ZB indium arsenide, substitutional zinc on the indium site, defects of charge -1 at 1 × 10²⁰ cm⁻³, no scattering by free electrons or holes by PBEsol (partly with r2SCAN force constants) + T-matrix and Boltzmann transport (remark: the same calculation in r2SCAN missed its lab check on dopants that give free carriers; the defect's scattering is probably a little low; the change in the bonds probably reaches beyond the atoms calculated; the host's gap nearly or wholly closes in this functional) → average inverse relaxation time for phonon-defect scattering at 0.5 THz 0.027 ns⁻¹, average inverse relaxation time for phonon-defect scattering at 1 THz 0.96 ns⁻¹, average inverse relaxation time for phonon-defect scattering at 1.5 THz 23 ns⁻¹, average inverse relaxation time for phonon-defect scattering at 2 THz 17 ns⁻¹
clean Mo(110), N atom (bonded to 3 F, and to Mo of the surface) of intact adsorbed NF3, 0.89 nm⁻² coverage by PBEsol ΔSCF on r2SCAN+rVV10 geometries (remark: its lab check passed, but had no case like this; at best metastable, as a reacted form is lower) → N 1s core-level binding energy relative to E_F (calibrated against one experimental peak) 404.63 eV
H-covered Ge(111), band of the Ge-H stretch of GeH bonded to three Ge (one mode per cell) at the reacting site before the step AsH3(g) + H* → AsH2* + H2(g) (at a surface Ge atom), 1.2 nm² cell by r2SCAN+rVV10 (remark: not checked against measurements; this method's intensities are noisy on Si and Ge, and weak ones by twofold or more) → IR intensity per cell from the dynamic dipole normal to the surface 27 km/mol
surface-bound N2 on silicon-terminated CoSi2(111) by optB88-vdW//rev-vdW-DF2 (remark: the same calculation in rev-vdW-DF2 missed its lab check on binding energies) → adsorption Gibbs free energy ΔG_ads(T, p) at T = 200 °C and p = 10 Pa, harmonic approximation 0.73 eV, adsorption Gibbs free energy ΔG_ads(T, p) at T = 300 °C and p = 10 Pa, harmonic approximation 0.90 eV, adsorption Gibbs free energy ΔG_ads(T, p) at T = 400 °C and p = 10 Pa, harmonic approximation 1.06 eV
wurtzite zinc oxide, pair made of substitutional sulfur on the oxygen site and a native zinc interstitial, charge +2, atom: O with 5 Zn at 2.01 to 2.13 Å, 2.0 Å from the defect by r2SCAN ΔSCF (remark: such values missed their lab check) → O 1s binding energy shift with respect to the pristine bulk 1.18 eV, O 1s initial-state CLS vs. defect-free bulk 1.40 eV, final-state contribution to the O 1s core-level shift relative to the perfect crystal -0.22 eV
single gas-phase pair of neutral Os and Pb atoms, energetically most favorable electronic state identified by scalar-relativistic r2SCAN → energy of the next electron configuration found above the lowest at 0.45 Å separation 0.22 eV, energy of the next electron configuration found above the lowest at 0.5 Å separation 0.24 eV, energy of the next electron configuration found above the lowest at 1.6 Å separation 0.17 eV, energy of the next electron configuration found above the lowest at 1.8 Å separation 0.16 eV, energy of the next electron configuration found above the lowest at 2 Å separation 0.09 eV, energy of the next electron configuration found above the lowest at 2.2 Å separation 0.14 eV
Mn at the Σ7 (321)[-111] symmetric tilt grain boundary in fcc Cu, one solute atom per 0.96 nm² by RPBE (remark: only its sign in r2SCAN was checked against measurements) → Rice-Wang strengthening energy per solute atom (positive = strengthening, negative = embrittling), solute left at its as-cleaved site 0.29 eV
amorphous SiO2 with 4.1 OH per nm², reaction Ru(PhEt)(Et-chd) → Ru(PhEt)* + Et-chd (Ru(PhEt)(Et-chd) = (1-ethyl-1,4-cyclohexadiene)(ethylbenzene)ruthenium) at a full inhibitor layer of butylphosphonic acid (bound by BuPO3H2 + OH* → PC4H10O3* + H2O; 3.4 per nm²), 1.45 nm² cell by HSE06-D3(BJ)//r2SCAN+rVV10 (remark: not checked against measurements; from a constrained structure, not a true saddle; one patch of a glass that a learned potential made; the constraint may raise the top; the slab has a lower form; the true top may be higher) → apparent activation energy relative to the separated reactants 3.55 eV, ΔE‡ (from the adsorbed state) 4.52 eV, increase in TS energy caused by the inhibitor, relative to the uninhibited surface, each at its best site 3.19 eV
hydroxyl-terminated α-Al2O3(0001) (15.3 μ-OH/nm²), band of the rock of CH3 bonded to Si (mixed with the bend of OH bonded to two Al; the highest in wavenumber of 3 such; 4 modes per cell) at the reacting site after the step O-H* + SiMe3(NMe2) → O-SiMe3* + HNMe2, 1.4 nm² surface cell by r2SCAN+rVV10 (remark: such values missed their lab check in r2SCAN+rVV10; the product may have lower forms) → harmonic frequency ω of the band's lowest-frequency mode 821 cm^-1, upper end of the band's harmonic frequency range 862 cm^-1, harmonic wavenumber for polarization perpendicular to the surface 854 cm^-1, harmonic frequency for in-plane polarization 836 cm^-1
Rh adatom on the MnP-type RhSi(101) surface with mixed Rh/Si termination, as-cleaved surface cell kept, top atoms shifted to the lowest minimum found by RPBE + transition-state theory with r2SCAN vibrations (remark: the same calculation in r2SCAN missed its lab check on pure metals' adatoms) → log10 D of the defect itself, not weighted by its concentration, in cm²/s at 300 °C across [010] -13.4, log10 of the surface mass-transport diffusivity δD (cm³/s) at 100 °C across [010], stoichiometric crystal -40.8, log10 of the surface mass-transport diffusivity δD (cm³/s) at 300 °C across [010], stoichiometric crystal -29.7, log10 of the surface mass-transport diffusivity δD (cm³/s) at 400 °C across [010], stoichiometric crystal -26.6
clean Si(001)-2x1, reaction PH3(g) → PH2* + H* (dissociative adsorption; PH2 goes to the Si atom and H to the P atom) at the two atoms of one dimer (bare Si and bare P), 2.36 nm² supercell by r2SCAN+rVV10 (remark: this method missed its lab check on barriers; a lower path may exist; the adsorbed state is at another site) → transition-state energy relative to the adsorbed state 1.09 eV
gaseous GeMe2Cl2, name: dichlorodimethylgermane by ωB97M-V without VV10//ωB97X-D3(BJ) (remark: not checked against measurements) → isotropic static electronic polarizability 12.4 Å^3
an isolated pair of neutral Ag and Lu atoms, lowest electronic state found, spin-unrestricted by scalar-relativistic ωB97M-V (remark: unlike r2SCAN's) → net number of unpaired spins at a separation of 1.6 Å 0.00
short-circuited Al(111)/wurtzite Al0.67Sc0.33N(0001)/Al(111) capacitor, 8 cation planes thick, ordered alloy with zigzag chains of the rarer cation, fcc Al strained to fit the film, abrupt single-domain model, with 1 N added for each outermost cation at its top interface by r2SCAN+rVV10 (remark: not checked against measurements; an electrode reconstructed) → areal energy difference ΔE/A (polarised up minus polarised down) 0.84 J m-2, top-contact voltage for zero energy difference between opposite polarizations, to linear order -0.42 V
HZO [Cmmm], nitrogen interstitial, optimal growth conditions for doping, N at -1.03 eV on a chemical-potential scale where the pure element is 0 by r2SCAN with HSE06 band edges (remark: a lower state may be missing; not checked against measurements) → formation energy in the -3 charge state with the Fermi level at the valence band maximum 14.20 eV, defect formation energy E^f for a mid-gap Fermi level 4.93 eV
first transition state in the aqueous cleavage of the Si-N bond of Si(NH2)2(OH)-NHSiH3 (a cluster model of silicon nitride) by HF with acetic acid, 3 further explicit waters, etchant at 1 mol/L, its parts already together, associative path; at this point: Si-F forms by B3LYP-D4/C-PCM → Si-N bond distance (bond to the leaving group) 1.706 Å, abs(ν_imag) 128 cm^-1, Si-F distance (forming bond) 2.419 Å, ∠(incoming group···central atom–leaving group) 79 deg
epsilon1-copper germanide, axes labelled so that a is shorter than b by r2SCAN+SOC (remark: not checked against measurements) → specific Sharvin conductance, (001) plane 0.704 ×10¹⁵ S/m², specific Sharvin conductance, (100) plane 0.808 ×10¹⁵ S/m², specific Sharvin conductance, (010) plane 0.803 ×10¹⁵ S/m², specific Sharvin conductance, (110) plane 0.834 ×10¹⁵ S/m², specific Sharvin conductance, (101) plane 0.795 ×10¹⁵ S/m², specific Sharvin conductance, (011) plane 0.745 ×10¹⁵ S/m²
single gas-phase pair of neutral Si and Hf atoms, lowest electronic state found, interaction energy divided by the bare nuclear Coulomb repulsion by scalar-relativistic r2SCAN (remark: not checked against measurements; lacks spin-orbit coupling, which matters here) → Coulomb screening factor for atoms 1.5 Å apart 0.00123, Coulomb screening factor for atoms 1.6 Å apart 0.000766, Coulomb screening factor for atoms 1.8 Å apart 0.000122, Coulomb screening factor for atoms 2 Å apart -0.000243, Coulomb screening factor for atoms 2.2 Å apart -0.000415
single gas-phase pair of neutral Na and La atoms, lowest state found, E(AB) − E(A) − E(B) by scalar-relativistic MP2 (remark: not checked against measurements) → interaction energy ΔE_int at 0.5 Å 1149.2 eV, interaction energy ΔE_int at 0.6 Å 677.6 eV, interaction energy ΔE_int at 0.7 Å 411.8 eV, interaction energy ΔE_int at 0.8 Å 252.0 eV, interaction energy ΔE_int at 0.9 Å 159.6 eV, interaction energy ΔE_int at 1 Å 106.1 eV
iridium [Fm-3m], Mo_Ir at the (111) CTB by PBEsol on r2SCAN geometries (remark: not checked against measurements; the reference site may not be converged) → segregation energy at the site closest to the fault plane (negative = bound) -0.115 eV, segregation energy at the lowest-energy site near the fault (negative = bound) -0.119 eV
Ga2O3 (amorphous), O atom (neighbours Ga at 1.84 Å (which has 4 O), Ga at 1.90 Å (5 O), Ga at 1.91 Å (5 O); 3.94 Å from the defect) at an O vacancy holding two H (charge 0; as two H on metals; the missing O was bonded to 3 Ga; nearest metals Ga at 1.7 Å, Ga at 1.9 Å, Ga at 2.1 Å, Ga at 2.9 Å and Ga at 3.2 Å) by r2SCAN ΔSCF (remark: not checked against measurements; a learned potential made the glass) → O 1s BE shift vs. mean O BE of the defect-free film 0.24 eV
Σ3 (110)/(114)[1-10] ATGB in CsCl-type NiAl by r²SCAN → radius of the largest sphere that contains no nucleus 1.99 Å
the aqueous conversion of [CuF(H2O)5]⁺ (octahedral, doublet) to [CuF(H2O)4]⁺ (square pyramidal, doublet), balanced by liquid water by ωB97M-V/SMD//B3LYP-D4 with no outer waters (remark: not checked against measurements) → change in standard Gibbs free energy at 25 °C 1.8 kJ mol⁻¹
polar orthorhombic (Pca21) Hf0.5Zr0.5O2 with Ca on 3.12% of the cation sites and compensating vacancies on 1.56% of the O sites, (001) film at +1% biaxial strain, one quasi-random Zr16Hf15CaO63 cell, uniform polarization reversal through the tetragonal structure by PBEsol (remark: not checked against measurements; the tetragonal structure is no minimum here, so the path may pass by others) → ΔE between final and initial polarization states, E_final − E_initial, with dopants kept on their original sites 13.8 meV per formula unit, switched charge density along c divided by two (P_s) 46.5 μC cm⁻²